Crystal  Symmetry  Case  Method  Electronic DOS in a window of about ±0.4 eV centered on the Fermi energy [states/eV per atom]
Hf4InN3  P6_3/mmc  P_{N} (site 2 of 2), 1 out of 18  r2SCAN  0.236